| Formula | Symmetry | Method | Colour CIELAB (L*) | Colour CIELAB (a*) | Colour CIELAB (b*) | Colour CIELAB (C*) |
|---|---|---|---|---|---|---|
| Mg$_{2}$Pd$_{2}$Al | Immm | r2SCAN meta-GGA | 81 | -1 | 3 | 4 |
| Sr$_{2}$PtGe$_{2}$ | C2/m | r2SCAN meta-GGA | 70 | -4 | 2 | 5 |
| dysprosium nickel borocarbide | No. 139 | r2SCAN meta-GGA | 76 | 3 | -2 | 4 |
| Pd$_{5}$Cu$_{2}$Au$_{5}$ | C2/m | r2SCAN meta-GGA | 81 | 1 | 6 | 6 |
| La$_{4}$SnSbSe$_{2}$ | P2/m | r²SCAN+rVV10 | 64 | -3 | 0.00 | 3 |
| Ca2Ni3CuAs4 | P-4m2 | r2SCAN meta-GGA | 69 | 17 | 14 | 21 |
| Pd$_{3}$InBi$_{2}$ | Cmcm | r2SCAN meta-GGA | 85 | 0.00 | 8 | 8 |
| La$_{2}$Pd$_{3}$InSn$_{4}$ | P$\bar{4}$m2 | r2SCAN meta-GGA | 77 | 1 | 3 | 3 |
| CuPtSnS4 | Imma | r2SCAN meta-GGA | 67 | -2 | 5 | 5 |
| CaMgAgSn$_{2}$ | I$\bar{4}$m2 | r2SCAN meta-GGA | 75 | -5 | 4 | 7 |
| Mg$_{2}$Rh$_{9}$Ir | P4/mmm | r2SCAN meta-GGA | 90 | 1 | 4 | 4 |
| Mg5Pt6In | Immm | r2SCAN meta-GGA | 81 | 1 | 1 | 2 |